First-principles data

Crystal & Space group & Theory & Mean distance from the Bi site to its 3 nearest neighbours [Å] \\
\hline
NaBiS$_2$ & Pm & DFT-PBEsol & 2.727 \\
Bi$_2$Te$_5$ & C2/m & r2SCAN+D3(BJ) & 2.941 \\